DFT results

K2NiF4-type Ca2SiO4 in #139; SevenNet-0 (machine-learned potential); energy relative to the Pnma structure 188.5 meV/atom
Pb2HfRuO6 in I4/m, +2.4% biaxial strain in the (110) plane; PBE; magnetic moment 0.20 μB per atom
chalcopyrite CuInSe2 in #122, +2% [001] uniaxial strain; HSE06; computed smallest direct gap 0.597 eV; vs experiment: CuInSe2 (chalcopyrite, I-42d): band gap = 1.05 eV (p-type)
Ba2HfO4 in I4/mmm; GW (G0W0@PBEsol); computed smallest direct gap 4.985 eV